Crystal & Symmetry & System & Method & Result \\
\hline
RbSr2O6I & R-3 & Te substituting for I, 1 in 4 & r2SCAN meta-GGA & cell length a 6.310 Å; cell parameter along the c axis 14.48 Å; mean distance between the dopant and its 6 nearest neighbours 1.922 Å; volume change per atom 0.725 % \\
MnCrVTi & F$\bar{4}$3m & - & r2SCAN meta-GGA & cell length a 5.856 Å \\